Calculated properties

GFN1-xTB (tight binding) run on SiGe₃ in Cm, no. 8 finished: alloy formation energy referenced to the C2/m phases of silicon and germanium = -41.74 meV per atom